Simulation summary

Within r2SCAN, an O atom (bonded to 1 In and 2 Ga; 3.71 Å from the defect) at an O vacancy (charge +2; the missing O was bonded to 1 In and 2 Ga; nearest metals In at 2.0 Å, Ga at 2.3 Å, Ga at 2.5 Å, Ga at 3.5 Å and Ga at 3.7 Å) in amorphous In-Ga-Zn oxide (In:Ga:Zn = 2:3:1) (remark: such values missed their lab check; a learned potential made the glass; includes a lasting rearrangement of the glass) is found to have a nuclear quadrupole coupling constant C_Q of ¹⁷O of 5.14 MHz and a quadrupole asymmetry parameter η of 0.50.
Within r2SCAN, a nearest-neighbor C_{As}–Sn_{In} pair in CuAu-type In0.5Ga0.5As (In and Ga in alternate (001) planes (the real alloy is mostly random), charge 0, Cs symmetry, local vibrational mode: the 2nd highest of 3) is found to have a harmonic frequency ω of 519 1/cm, an ω_harm (64-site cell, 1 k-point) of 526 1/cm and a harmonic frequency with ¹³C substituted for ¹²C at the defect C atom of 500 1/cm.
the reaction CH3OH* → CH3O* + H* on Rh(211) precovered with 1.7 (MeCp) per nm² (1.78 nm² cell) was studied in harmonic transition-state theory on rev-vdW-DF2 (remark: this method missed its lab check on clean surfaces' barriers; the layer has a lower arrangement that the search missed; any barrier to entering the layer is left out), where its common logarithm of the reaction probability per surface collision from the gas phase at 300 °C, layer blocking not included equals -0.2.
C diffusion along the Σ3(111)[1-10] symmetric tilt GB in fcc Cu was studied in RPBE (remark: the same calculation in r2SCAN missed its lab check), where its excess energy of C on a substitutional site over the most favorable C configuration there equals 0.96 eV and its ΔE(C_i) relative to the most stable C state there equals 0.00 eV.
A surface Pt atom (bonded to 9 Pt, and to Cl of the adsorbate; level with the adsorbate-free surface's top heavy atom; one of 6 alike) beside the adsorbed product of the step TiCl3* → TiCl2* + Cl* (earlier: TiCl4 dissociates at its bond to Cl) on bare Pt(111) (coverage 0.94 per nm²) was studied in r2SCAN+rVV10 (remark: the program warned about the relaxation's electronic state; the product may have lower forms), where its min. Pt-Pt bond distance equals 2.69 angstrom, its longest Pt-Pt bond distance equals 2.95 angstrom and its surface–adsorbate Pt–Cl bond length equals 2.48 angstrom.
Within r2SCAN+rVV10, (Mg, Nb)-codoped t-HfO2 (P42/nmc) with dopants on 3.12% and 6.25% of cation sites, respectively (0 GPa, Hf29Nb2MgO64 quasirandom supercell, single configuration) is found to have an effective coordination number around O of 3.2 and a mean bond length around O of 2.117 angstrom.
The adsorbed product of the step O-SiMe2Cl* + O3 → O-SiMeCl(OOOMe)* (earlier: SiMe2Cl2 binds at O-H and loses Cl as HCl) on hydroxylated α-cristobalite SiO2(101) (single silanols, 4.9 OH/nm²) (adsorption density 0.61 nm⁻²) was studied in r2SCAN on r2SCAN+rVV10 geometries (remark: the product may have lower forms), where its change in vacuum level on adsorption (after minus before) equals -0.19 eV.
Within r2SCAN, an O atom (bonded to 4 Zn; 3.29 Å from the defect) at an O vacancy (charge +2; the missing O was bonded to 1 In and 2 Zn; nearest metals In at 2.1 Å, Zn at 2.3 Å, Zn at 2.4 Å, Zn at 3.1 Å and Zn at 3.1 Å) in In-Zn-O in the amorphous phase (In:Zn at. ratio 1:5) (remark: not checked against measurements; a learned potential made the glass; without the cell's charged background, about 0.2 eV higher per unit of positive charge; with the core hole its sign may differ) is found to have an initial-state O 1s core-level binding energy shift relative to the O average in the defect-free film of 0.56 eV and an initial-state O 1s core-level binding energy shift relative to the same atom in the defect-free structure of 0.14 eV.
C on Ge's site next to S on Ge's site in diamond-cubic Ge (Fd-3m) (net spin 1 μB at charge +1 and 0 μB at charge 0) was studied in r2SCAN (remark: such values missed their lab check), where its relaxation energy in charge state +1, from the equilibrium geometry of charge state 0 equals 0.07 eV, its Huang–Rhys factor on the q = +1 potential energy surface, starting from the q = 0 structure equals 3.6, its effective phonon energy at charge +1, +1/0 configuration coordinate equals 20 meV, its relaxation energy in charge state 0, from the equilibrium geometry of charge state +1 equals 0.08 eV, its Huang–Rhys factor on the q = 0 potential energy surface, starting from the q = +1 structure equals 3.6 and its effective phonon energy at charge 0, +1/0 configuration coordinate equals 22 meV.
Within LAK on r2SCAN geometries, an O atom (bonded to 4 In; 2.60 Å from the defect) at an O vacancy holding two H (charge +2; as one H on metal and a hydroxyl; the missing O was bonded to 4 In; nearest metals In at 2.1 Å, In at 2.3 Å, In at 2.5 Å, In at 2.6 Å and Ga at 3.3 Å) in amorphous In-Ga-Zn oxide (In:Ga:Zn = 4:1:1) (remark: such values missed their lab check; a learned potential made the glass) is found to have a nuclear quadrupole coupling constant C_Q of ¹⁷O of -2.85 MHz.
Within PBEsol on HSE06 geometries, a nearest-neighbor F_{O}–N_{O} pair in monoclinic zirconia (charge -1, spin 1/2, on the O site with 4 Zr at a mean 2.21 Å and the O site with 3 Zr at a mean 2.09 Å, about C1 symmetry, nucleus: O with 4 Zr at 2.14 to 2.30 Å, 2.14 Å from the atom with the most spin) is found to have an isotropic ¹⁷O hyperfine constant A_iso of 1.59 MHz, a ¹⁷O anisotropic hfi parameter (A∥ − a)/2 of -5.34 MHz, a ¹⁷O quadrupolar coupling constant CQ of 0.29 MHz and an atomic spin population (Voronoi partitioning) of 0.065 electrons.
Within DD-PBE0 on HSE06 geometries, Nb on Si's site in zinc-blende SiGe (F-43m) (an ordered alloy, charge -1, spin 1, about Td symmetry, nucleus: Nb with 4 Ge at 2.53 Å, part of the defect and with the most spin) is found to have an atomic spin population (Voronoi partitioning) of 1.468 electrons.
Within harmonic transition-state theory on r2SCAN+rVV10//rev-vdW-DF2, the reaction Ni(Me-amd)2* → Ni(CH3NC(CH3)NCH2)(Me-amd)* + H* on Al/Ni-terminated NiAl(110) precovered with 12.2 Al per nm² (1.64 nm² cell, Me-amd: N,N'-dimethylacetamidinate) (remark: the same calculation in rev-vdW-DF2 missed its lab check on clean surfaces' barriers; the surface itself rearranges; may be too fast, as any rise to the separated fragments isn't counted) is found to have a base-10 logarithm of the reactive sticking coefficient at 300 °C of 0.0.
Within RPBE, a single Zr adatom at a square-microfacet (A-type) step on the Co(0001) surface is found to have an E_step − E_terrace (adatom at the lower step edge) of -0.628 eV.
Within PBEsol on HSE06 geometries, Pd on In's site in bixbyite In2O3 (Ia-3) (charge 0, spin 1/2, on the In site with 6 O at a mean 2.18 Å, about Ci symmetry, nucleus: In with 6 O at 2.13 to 2.23 Å, 3.32 Å from the atom with the most spin, mean of 2 alike) is found to have a CQ(¹¹⁵In) of 121 MHz and an atomic spin population (Voronoi partitioning) of 0.000 electrons.
Within r2SCAN+rVV10, the band of the skeletal bend at C bonded to Mo and O (mixed with the skeletal bend at Mo bonded to three Al and five C; the 2nd highest in wavenumber of 4 such; 4 modes per cell) at the reacting site after the step Mo(CO)6 → Mo(CO)5* + CO* on bare (111)-oriented Al (supercell cross-section 1.1 nm²) (remark: such values missed their lab check in r2SCAN+rVV10; the product may have lower forms) is found to have a harmonic band position averaged over modes with intensities as weights of 492 1/cm.
Within r2SCAN+rVV10//rev-vdW-DF2, CH3(ad) on Ru(10-15) precovered with the same species at an areal density of 7.4 nm⁻² (cell cross-section 1.35 nm^2) (remark: the same calculation in rev-vdW-DF2 missed its lab check on clean surfaces) is found to have a binding energy to the surface (negative if bound) of -1.62 eV and a ΔE_ads relative to the clean surface (positive = weaker adsorption) of 0.98 eV.
Within LC-ωPBE-D3(BJ)/SMD//B3LYP-D4, aqueous H2O2 + HF oxidation of the Ge–H bond of GeH3-H (3 additional explicit water molecules, 1 M preassociated etchant, single-step oxidation) (remark: this method missed its lab check; B3LYP-D4 and ωB97M-V disagree, so the saddle may be misplaced; ωB97M-V's barriers for Ge and SiGe are far above those from measured etch rates) is found to have a ΔG‡ at 25 °C (maximum rise in G from the reactants or any prior minimum) of 173.7 kJ mol⁻¹ and a log10 k (Eyring, per bond, k in s⁻¹, 25 °C, 1 M preassociated etchant) of -17.6.
Within RPBE//rev-vdW-DF2, the reaction Al(CH3)3* → Al(CH3)2* + CH3* on Al-terminated Al3Ta(110) precovered with 8.6 Cl per nm² (1.4 nm² cell) (remark: the layer has a lower arrangement that the search missed; the surface itself rearranges; counts from the reactant's rearranged layer; the top may be too high, as its layer is in a higher form than the reactant's; may include a further rebuilding of the surface; any barrier to entering the layer is left out; only an estimate, as no saddle converged) is found to have an ETS − E(gas-phase reactant) of 1.27 eV.
Within RPBE//rev-vdW-DF2, the splitting of adsorbed SiF3I into adsorbed SiF2I and one fluorine adatom on the silicon-terminated (210) face of HfSi (axis lengths b < c < a) (remark: only an estimate, as no saddle converged) is found to have an activation energy (Ea) relative to the adsorbed reactant state of 0.72 eV and an ETS − E(gas-phase reactant) of 0.65 eV.
Within r2SCAN + Kubo-Greenwood on PBEsol geometries, randomly distributed Ir_Mo substitutional defects in cubic molybdenum (Im-3m, no. 229) (concentration of 12.0 per 100 host sites, no thermal vibrations, isotropic average) is found to have a ρ0 of 40.2 micro-ohm cm and a specific residual resistivity of the defects ρ0/c of 3.4 μΩ cm per % of sites.
Within HSE06, Ca on Ga's site next to Mn on Ga's site in wurtzite GaN (P63mc) (charge +1, spin 1, about Cs symmetry, nucleus: N with 1 Mn at 1.82 Å and 3 Ga at 2.02 to 2.03 Å, 1.82 Å from the atom with the most spin, mean of 2 alike) is found to have a smallest-magnitude principal value of the ¹⁴N hyperfine tensor of -0.30 MHz, a ¹⁴N A-tensor eigenvalue of intermediate magnitude of -1.38 MHz, a ¹⁴N hyperfine A-tensor eigenvalue with the largest absolute value of -8.03 MHz and a core contribution to A_iso(¹⁴N) of 1.91 MHz.
AlH3 adsorbate on Al/Cu-terminated θ-phase CuAl2(101) was studied in detailed balance with unit sticking on rev-vdW-DF2 (remark: this method missed its lab check on binding energies), where its log10 of the rate constant for desorption in s⁻¹ at 200 °C equals 0.2, its log10 of the rate constant for desorption in s⁻¹ at 300 °C equals 3.0 and its log10 of the rate constant for desorption in s⁻¹ at 400 °C equals 4.9.
one O atom replacing C in the vicinity of the SiO2/4H-SiC(11-20) interface (4H-SiC side, 2.5 Å from interface no. 1) was studied in HISS (remark: one site in one model; shallow levels aren't counted), where its favored charge state with the Fermi energy at the 4H-SiC VBM equals 2 e and its q at EF = E_CBM (4H-SiC) equals 0.00 e.
Within PBEsol on HSE06 geometries, the Ta_{Hf} defect in ordered Hf0.5Zr0.5O2 (Pc, no. 7) (polar orthorhombic phase, Hf and Zr in alternate (001) planes, charge -1, spin 1, about C1 symmetry, nucleus: Ta with 7 O at 2.11 to 2.30 Å, part of the defect and with the most spin) (remark: transition-metal guests' couplings missed their lab check; the orbital term is left out, and may be large; the isotropic part lacks core polarization) is found to have an A_dip(¹⁸¹Ta) (A∥ = A_iso + 2A_dip) of 13.8 MHz.
the reaction TaCp(NH)* + H* → Ta(NH)* + CpH* on N-terminated ε-TaN(10-11) was studied in RPBE//rev-vdW-DF2 (remark: this method puts whole depositions too far uphill), where its ΔEr (each adsorbed species calculated separately) equals 1.76 eV.
Within HSE06, an O vacancy plus N close to the interface between SiO2 and a polar face of Al0.25Ga0.75N (1.0 Å deep in a-SiO2 beyond interface no. 1 (metal-polar Al0.25Ga0.75N(0001))) (remark: one site in one model; this method missed its lab check) is found to have an A_iso(14N) of the atom with the highest spin population, q = +2 of 40.3 MHz.
gaseous RhCp(NH3) (name: ammine(cyclopentadienyl)rhodium) was studied in binary-encounter-Bethe (BEB) theory on G0W0 levels//ωB97X-D3(BJ) (remark: not checked against measurements), where its rate coefficient for ionization by electron impact (Maxwell–Boltzmann distribution, k_BT_e = 2 eV) equals 3.3e-15 m³/s, its rate coefficient for ionization by electron impact (Maxwell–Boltzmann distribution, k_BT_e = 3 eV) equals 1.5e-14 m³/s, its rate coefficient for ionization by electron impact (Maxwell–Boltzmann distribution, k_BT_e = 5 eV) equals 6.1e-14 m³/s and its rate coefficient for ionization by electron impact (Maxwell–Boltzmann distribution, k_BT_e = 10 eV) equals 2.3e-13 m³/s.
The etch step *Al + *NH + HF(g) + HF(g) → *Al-F + *NH-H + HF(g) (HF splitting its H-F bond over Al and NH, with a second HF as the proton's relay) on AlN(10-10), with one OH on each top Al and one H on each top N (0.93 nm² cell) was studied in r2SCAN+rVV10 (remark: other bonds change too; the saddle covers only a later part of the step; the surface is metastable, as it has a lower form), where its ΔE_ZPE, adsorbed reactant to TS equals 0.01 eV and its transition-state ZPVE relative to that of the separated reactants equals 0.14 eV.
the gas-phase ligand exchange Ir(acac)(cod) + Al(CH3)3 → Ir(CH3)(cod) + Al(acac)(CH3)2 (acac: acetylacetonate, cod: 1,5-cyclooctadiene) was studied in ωB97M-V//ωB97X-D3(BJ) (remark: not checked against measurements; a lower saddle may exist), where its enthalpy of the singlet transition state for step 1 of 2 relative to the separated reactants at 298 K equals -58.2 kJ mol⁻¹.
the cleavage of the Si-N bond in SiH(OH)2-NHSiH3 (Si3N4 cluster model) by aqueous HF in the presence of H3PO4 (associative reaction path, 1 M etchant as a preformed complex, 3 added explicit waters) was studied in r2SCAN-D4/SMD//B3LYP-D4 (remark: this method missed its lab check; no saddle was found, so a constrained structure stands in for it), where its Gibbs energy at 25 °C of the second transition state, where the silicon–nitrogen bond breaks, referenced to infinitely separated reactants equals -16.0 kJ mol⁻¹.
Within HSE06-D3(BJ)//r2SCAN+rVV10, the etch step NF3(g) → F (on 2 Zn) + NF2 (on 1 O) (NF3 breaking its N-F bond) on pristine amorphous InGaZnO4 (supercell cross-section 1.16 nm²) (remark: not checked against measurements; one patch of a glass that a learned potential made) is found to have an intrinsic activation barrier (referenced to the adsorbed reactants) of 0.58 eV, a transition state energy ETS referenced to the free reactants of 0.21 eV, an Ea (reverse) of 2.13 eV and a largest energy rise from any state to a later one on the reaction profile (overall barrier) of 0.58 eV.